Simulation summary

In₂NAs [#31], +1.2% biaxial strain in the (001) plane by PW91 => volume 22 Å³ per atom
PtNi4 [R-3m] by PET-OMat-S (machine-learned potential) => volume 12 Å³ per atom
KBaI₂Br [#123] by SCAN => volume 56 Å³ per atom
CuScF4 [R-3m] by GGA-PBE => volume 12 Å³ per atom